With DFT-r2SCAN, we obtain for Ca6MgPd2 [Immm] (no spin) an E_form of -0.38 eV/atom. Calculations on Cr2TcO6 [P42/mnm] with r2SCAN+U yield a calculated bandgap of 0.00 eV.